DFT results

Compound, Symmetry, Case, Method, Remark, Result
triclinic Pt6Cu8SnPb, #2, under biaxial strain of -1% in the (001) plane, PET-OMat-S (machine-learned potential), -, "E(ε) − E(0) 1.914 meV/atom; average in-plane normal stress (+ tensile, − compressive) -2.115 GPa"
monoclinic K3NaAu2Sb2, #6, -, DSH, -, computed band gap 1.44 eV
tetragonal Co3Ni5, #123, -, PBEsol+SOC, -, computed band gap 0.00 eV
orthorhombic Sc2Cu4SiGeC2, #38, -, PET-OMat-S (machine-learned potential), -, enthalpy of formation -0.08 eV/atom
monoclinic C6H14N4O6, #14, under biaxial strain of +4.5% in the (100) plane, rVV10, doubtful, harmonic average of the effective mass of holes over crystal directions 5.432 m_0
tetragonal Ni5GaP, #123, under biaxial strain of +2% in the (100) plane, PET-OMAD-S (machine-learned potential), -, atomic volume 11.4 Å^3/atom
tetragonal LaAu4Ga3, #123, -, DFT-LDA, doubtful: it includes the strain energy of another functional's geometry, enthalpy of formation -0.50 eV/atom
tetragonal Ba2Ni2Pd2Sb3, #119, lattice parameters set to Ba2Pt2Pd2Sb3 values, r2SCAN meta-GGA, -, DOS within ~0.2 eV of E_F 0.598 states/eV per atom; shear modulus (VRH average) 27.58 GPa; Young's modulus (Voigt–Reuss–Hill average) 71.17 GPa; single-crystal elastic constant C11 92.06 GPa; single-crystal elastic constant C12 36.10 GPa; single-crystal elastic constant C13 40.15 GPa
monoclinic Ca3Cu4In2, #12, -, r2SCAN meta-GGA, -, enthalpy of formation -0.22 eV/atom
PdNb2S6, C2/m, -, vdW-DF2, -, DOS within ~0.2 eV of E_F 0.152 states/eV per atom
monoclinic C5H4Cl2OS2, #15, -, DD-r2SCANH+SOC, -, computed band gap 5.44 eV
trigonal ScGaAl2O6, #164, uniaxial strain ε = +1.5% along [0001], DFT (PBEsol), -, E(ε) − E(0) 1.771 meV/atom; uniaxial normal stress (compression negative) 4.067 GPa
orthorhombic MgZnLa2In2, #67, -, DFT-LDA, -, computed band gap 0.00 eV
monoclinic MnAu3Cd, #11, -, SevenNet-0 (machine-learned potential), -, atomic volume 18.1 Å^3/atom
hexagonal CoIr3Ge2, #187, under an applied pressure of 6 GPa, r2SCAN meta-GGA, -, lattice parameter a 4.133 Å; lattice parameter c 5.437 Å; mass per unit volume 16.12 g/cc; average nearest-neighbor distance 2.465 Å; smallest first-neighbour distance of germanium 2.386 Å; longest Ge bond length in the first coordination shell 2.386 Å
Ti2V3Cu, R-3m, -, DFT (PBEsol), -, lowest optical phonon frequency at Γ (imaginary shown as negative) 115.7 cm⁻¹
orthorhombic NbO2 (niobium dioxide), #42, -, PBEsol+DMFT, -, largest screened d-shell local moment in the paramagnetic phase 0.196 μB; maximum short-time (τ = 0) d-shell moment 1.477 μB; ratio of the quasiparticle effective mass to the band mass 1.170
trigonal Ba3Au2Zn2P4, #164, under an applied pressure of 8 GPa, r2SCAN meta-GGA, -, lattice parameter a 4.190 Å; lattice parameter c 15.94 Å; mass per unit volume 7.267 g/cc; average nearest-neighbor distance 2.624 Å; smallest first-neighbour distance of barium 3.119 Å; longest Ba bond length in the first coordination shell 3.542 Å
Rb3KZn2Pb2, Pm, -1.5% biaxial strain in the (001) plane, DFT (PBEsol), -, "E(ε) − E(0) 0.738 meV/atom; average in-plane normal stress (+ tensile, − compressive) -0.180 GPa"
rhombohedral Pb4CdSe3Te2, #166, -, PET-OMat-S (machine-learned potential), -, enthalpy of formation -0.47 eV/atom
orthorhombic CrMoPt2Ni12, #65, strained +3% in shear between [001] and [010], r2SCAN meta-GGA, "doubtful: the run may have ended in a false, metastable or unconverged electronic or spin state", net magnetization 0.38 μB per atom
tetragonal Cs2MoOBr5, #107, -, ωB97X, -, computed band gap 7.18 eV
PdNiPtSi2, Pmc21, -, rMS-RPBEl, -, DOS within ~0.2 eV of E_F 0.145 states/eV per atom
SnSi4Ge5, Imm2, +6.75% shear strain between [100] and [001], MACE-MPA-0 (machine-learned potential), -, E(ε) − E(0) 14.80 meV/atom; shear stress τ 3.035 GPa
tetragonal TiZrBi, #129, -, DFT (PBEsol), without LO-TO splitting, maximum zone-center phonon frequency (no LO-TO splitting) 222 cm⁻¹
monoclinic Ca2NbO3, #12, -, r2SCAN meta-GGA, "doubtful: the cells may be in different spin or electronic states, so their differences needn't come from the stated change", average nearest-neighbor distance 2.298 Å; lattice parameter a 5.596 Å; b 10.23 Å; lattice parameter c 3.152 Å; mean bond length between the Nb site and its 6 nearest neighbours 2.296 Å
Ti2NbGe2, P4/mbm, -, r2SCAN+SOC, -, DOS within ~0.2 eV of E_F 0.476 states/eV per atom
cubic VCo, #221, uniaxial strain ε = +1.5% along [111], HSE03, -, computed band gap 0.00 eV
trigonal La3In2Ga, #164, under biaxial strain of -0.8% in the (11-20) plane, r2SCAN+rVV10, -, "DOS within ~0.2 eV of E_F 0.448 states/eV per atom; E(ε) − E(0) 1.393 meV/atom; average in-plane normal stress (+ tensile, − compressive) -0.953 GPa"
hexagonal Nb4InAlC2, #187, -, r2SCAN meta-GGA, -, mass per unit volume 7.348 g/cc; average nearest-neighbor distance 2.377 Å; lattice parameter a 3.142 Å; lattice parameter c 14.21 Å; mean bond length between the Nb site and its 3 nearest neighbours 2.185 Å
orthorhombic PuCoC2, #38, under biaxial strain of +0.75% in the (001) plane, DFT-LDA, -, net magnetization 1.17 μB per atom
monoclinic Mn2Ni2Al7, #12, -, BEEF-vdW, -, computed band gap 0.00 eV